Computed values

## NiSc2O5 (P42/mbc)
r2SCAN+U results
mass density: 4.37 g cm⁻³
energy relative to competing phases: 105 meV/atom